Computed values

r2SCAN+rVV10 with HSE06 band edges gives a tetragonal ZrO2(100)/orthorhombic Ca3VN3(100) heterostructure, fit 2 a valence band discontinuity ΔE_v (positive if higher in ZrO2) of -3.58 eV and a conduction band discontinuity ΔE_c (positive if higher in ZrO2) of 0.205 eV.

r2SCAN+rVV10 with HSE06 band edges gives a rhombohedral KBiS2(10-14)/tetragonal GeO2(100) heterostructure a valence band discontinuity ΔE_v (positive if higher in KBiS2) of 2.51 eV and a conduction band discontinuity ΔE_c (positive if higher in KBiS2) of 0.449 eV.

r2SCAN+rVV10 predicts that a rhombohedral Sb(0001)/tetragonal Si3Ge(110) [diamond structure (100)] stack has a minimum distance across the interface d_min of 2.40 angstrom and an interface dipole potential of 0.270 eV.

r2SCAN+rVV10 with HSE06 band edges predicts that a hexagonal MoS2(0001)/rhombohedral Sr3P2O8(0001) heterostructure has a valence band discontinuity ΔE_v (positive if higher in MoS2) of 0.247 eV and a conduction band discontinuity ΔE_c (positive if higher in MoS2) of -5.84 eV.